Computed values

Formula & System & Theory & Remark & log10 of the rate coefficient for crossing the barrier, in s⁻¹, at 100 °C & log10 of the rate coefficient for crossing the barrier, in s⁻¹, at 200 °C & log10 of the rate coefficient for crossing the barrier, in s⁻¹, at 300 °C & log10 of the rate coefficient for crossing the barrier, in s⁻¹, at 400 °C \\
\hline
β-Si$_{3}$N$_{4}$ (0001) surface with NH$_{2}$ and NH densities of 6.0 and 6.0 nm⁻², respectively & reaction N-H* + N-SiH(NMe2)2* → (N)2SiH(NMe2)* + HNMe2 (later ligand exchange; following N-H* + SiH(NMe2)3 → N-SiH(NMe2)2* + HNMe2; the grafted Si is bonded to one NH of the surface), 1.50 nm² surface cell & transition-state theory on HSE06-D3(BJ)//r²SCAN+rVV10 & r2SCAN+rVV10 missed its lab check on barriers; a lower path may exist; may be largely strain & -21.0 & -14.0 & -9.5 & -6.3 \\